Computed values

## AlRhLi₂ [No. 216], r2SCAN structure
DFT-r2SCAN results
G/A (ballistic) across (001): 0.806 ×10¹⁵ S/m²
G/A (ballistic) across (110): 0.760 ×10¹⁵ S/m²
G/A (ballistic) across (111): 0.767 ×10¹⁵ S/m²

## hydrogenated amorphous silicon nitride (a-SiN:H, 20 at.% H, Si₄₄N₆₂H₂₆ supercell), reaction Si-H + H2O → Si-OH + H2 of one molecule with one Si-H bond, at one 1.47 Å bond picked as typical, with the attacked Si bonded to 1 H and 3 N, and the leaving H to 1 Si
PBE0-D3(BJ) on r2SCAN+rVV10 geometries results
remark: not checked against measurements; the glass is a bond-switching model
reactant complex energy with respect to the isolated molecule and the empty glass: -0.77 eV

## BuSH adsorbed on 4H-SiC(0001), with one OH on each top Si atom, coverage 1.02 per nm², intact
r2SCAN+rVV10 results
remark: an idealized termination
smallest H-acceptor separation among adsorbate-donated S-H···O hydrogen bonds: 2.25 Å

## intermediate in the aqueous cleavage of the Si-N bond of Si(OH)3-NHSiH3 (a cluster model of silicon nitride) by water (helped by H2SO4), 3 further explicit waters, etchant at 1 mol/L, its parts already together, associative path; at this point: adduct
ωB97M-V/SMD//B3LYP-D4 results
WBI(Si–N_leaving): 0.44
central Si atomic charge (IAO): 1.86 e
IAO partial charge of the leaving nitrogen atom: -0.93 e

## Si(111) with a full monolayer of H, one bound to each top Si atom, O atom (in H2O4Ru; bonded to Ru, and to 2 Si of the surface; one of 2 alike) of reacted RuO4 (split into Ru (on Si), 2 × OH (with H from the slab, on Si) and 2 × O (on Si)), coverage 0.87 per nm²
PBEsol ΔSCF on r2SCAN+rVV10 geometries results
remark: its lab check passed, but had no case like this; other products may be lower; less sure, as electrons probably drifted into a level that the hole pulls down
E_B(O 1s) (adsorbate-free surface E_vac = 0, calibrated to one experimental line): 536.41 eV

## a free-standing (001) film of 6 cation layers cut from polar orthorhombic (Pca21) Hf0.5Zr0.5O2, polar axis c, Hf and Zr in alternate planes, with 1 × (F⁻ added on the positive face and H⁺ added on the negative face) per 26 Å² cell
r2SCAN on r2SCAN+rVV10 geometries results
remark: not checked against measurements; sensitive to the arrangement of H
electron potential energy in vacuum outside the positive polar surface minus that outside the negative one: -0.02 eV

## β-Si₃N₄, C_N–B_Si center, charge +1, C1 symmetry, local vibrational mode: the 2nd highest of 3
DFT-r2SCAN results
remark: may lie within the host's longitudinal optical band
Δω_harm (¹¹B→¹⁰B at defect B): 21.8 cm-1

## cubic Y₂O₃, Au_Y, on the 24d site with 6 O neighbours at a mean 2.28 Å
DFT-HSE06 results
remark: this charge state isn't settled
d_NN(Au–O) at q = +3: 2.00 Å
Au off-site displacement, q = +3: 0.82 Å

## (Sc, Nb) co-doped SrTiO₃ perovskite (1 Sc and 1 Nb on Ti sites per 8 f.u.), lowest arrangement found, stress-free, space group Cm, pseudocubic axes a ≤ b ≤ c, single domain at 0 K and fixed strain
DFT (LDA) results
remark: the same calculation in r2SCAN+rVV10 missed its lab check; a very soft mode makes the permittivity uncertain along one axis; functionals disagree over twofold along one direction; functionals give different space groups; the cell is polar, so this may be a frozen ferroelectric's response; omits the quantum motion that keeps real SrTiO3 non-polar
mean static dielectric constant ε_0: 880
static ε_r (E ∥ a): 108
b-axis static dielectric constant: 1270
c-axis static κ: 1270

## Pca2₁ ZrO₂ with 6.25% Ce on the cation sites, clamped to the polar phase's (001) plane at 0% biaxial strain, in its own lowest orientation, one quasi-random Zr30Ce2O64 cell
DFT-r2SCAN results
remark: not checked against measurements
min(a_pc, b_pc, c_pc): 5.098 Å
intermediate axis length of the pseudocubic unit cell: 5.125 Å
largest of the three pseudocubic cell lengths: 5.305 Å

## a shorted capacitor of tetragonal (P4mm) KNbO3 (001) between TiN(001) electrodes, 17 cation planes thick, ending in KO, rock-salt TiN strained to fit the film, abrupt single-domain model, polarity named as it started
PBEsol with a finer k-mesh on r2SCAN+rVV10 geometries results
remark: the same calculation in HSE06 missed its lab check; the electrode is strained by up to 6.0%; the film lost most of its polarization as it relaxed; carriers spilled into the film in r2SCAN+rVV10, so barriers and fields reflect a pinned band edge, not the interface; rough, as the potential in the film isn't linear
E_C − E_F at the interface that the polarisation points away from: -0.43 eV
electron barrier Φ_e at the interface with positive bound polarization charge: -0.46 eV
hole injection barrier at the electrode from which the polarization points away: 1.95 eV
hole injection barrier at the electrode to which the polarization points: 1.98 eV

## NbSi₂ [No. 180], free-standing 0.22 nm thick (0001) film, 1 atomic layer
PBEsol on rescaled r2SCAN geometries results
remark: not checked against measurements
per-atom excess energy E_exc vs. bulk (0 K): 2.090 eV/atom
(E − E_bulk)/A at 0 K (A the nominal surface area): 2.53 J/m2

## hydroxylated (0001) surface of α-quartz SiO₂ (geminal silanols, 9.7 OH/nm²), ordered monolayer of the aminosilane C12H29NSi (O-H* + R-SiMe2(NMe2) → O-SiMe2R* + HNMe2, R = octyl), 1.95 molecules per nm², 2 per cell
optB88-vdW on rev-vdW-DF2 geometries results
remark: this kind of calculation missed its lab check; such changes were mostly too negative
change in work function after coating, taken as the vacuum-level step with band bending neglected: -0.91 eV

## nitrogen-doped 4H-SiC (P6_3mc) containing 3.0×10²¹ cm⁻³ of substitutional N_Si (6.25% of that sublattice), periodic array of neutral dopants, site beside 4 C (quasi-cubic), at the undoped r2SCAN lattice, site symmetry m, no spin-orbit coupling
LAK on r2SCAN geometries results
remark: not checked against measurements; another form is close in energy, and other methods may prefer it; the valence band edge is ill-defined
shift on doping of the fourth-lowest level into which the valence band edge splits (minority spin): 1.398 eV
spectral weight of the fourth-lowest level into which the valence band edge splits (minority spin): 16 %

## gaseous AlHF, name: fluorohydridoaluminium
B2GP-PLYP-D3(BJ)//ωB97X-D3(BJ) results
remark: not checked against measurements
vertical IE: 8.53 eV
vertical electron affinity: 0.92 eV
electron affinity E(optimized neutral) − E(optimized anion): 1.19 eV
anion VDE: 1.44 eV

## wurtzite GaN with Zn on 4.17% of the cation sites and Ge on 4.17% of the cation sites, stress-free, one quasi-random Ga44Zn2Ge2N48 cell, single domain
DFT-HSE06 results
remark: not checked against measurements
elastic stiffness constant C11: 363 GPa
elastic stiffness constant C12: 132 GPa
elastic stiffness constant C13: 96 GPa
elastic stiffness constant C33: 396 GPa
elastic stiffness constant C44: 99 GPa